DFT results

amorphous InGaZnO₄, O atom (bonded to 2 In and 1 Ga; 3.48 Å from the defect) at interstitial H (charge -1; as a hydroxyl; nearest metals Zn at 2.6 Å, Zn at 2.7 Å, In at 2.7 Å, In at 2.9 Å and Zn at 3.4 Å) / r2SCAN meta-GGA (remark: not checked against measurements; a learned potential made the glass; it may ionize in a larger cell; metals trap two of the electrons, and in HSE06 such forms are almost never as stable as charge +1; without the cell's charged background, about 0.2 eV higher per unit of positive charge; with the core hole its sign may differ) / initial-state oxygen 1s core-electron binding energy minus its mean value in the film without defects: -0.65 eV / initial-state contribution to the O 1s binding energy shift, referenced to the same atom with no defect present: 0.15 eV